First-principles data

TiH2Cl3 in P63/mmc, no. 194 | r2SCAN+U+rVV10 | energy above hull 28 meV/atom | density 2.10 g/cm³
Tl3SmAc2Se6 (thallium samarium actinium selenide) in C2/m, no. 12 | r2SCAN+rVV10 (remark: 4f levels left out) | energy above hull 26 meV/atom | density 7.23 g/cm³ | formation energy with spin-orbit coupling -1.578 eV/atom